Simulation summary

According to DFT (r2SCAN), ordered Y₂Sn₀.₅Si₀.₅S (I4̄m2) has a volume of 25 Å^3/atom.